## Hg₂OS (space group R3m)
r2SCAN+rVV10 results
net magnetic moment μ: 0.00 μ_B/atom

## CuRh2O4 (space group Pnma)
r2SCAN+U results
calculated minimum vertical gap between the valence and conduction bands: 0.40 eV

## AuCrSnTe5 (space group P21/m)
r2SCAN+rVV10 results
highest magnetic moment on any atom: 3.37 μ_B
saturation magnetic polarisation Js: 0.18 T
magnitude of the spin polarization at the Fermi level: 57 %
E(lowest non-FM order) − E(FM): 34 meV per magnetic atom

## Zn₃BN₃ (space group R32)
r2SCAN meta-GGA results
D_calc: 5.11 g/cc
energy of cohesion: 3.57 eV atom⁻¹
DOS at the Fermi level: 0.201 per eV per atom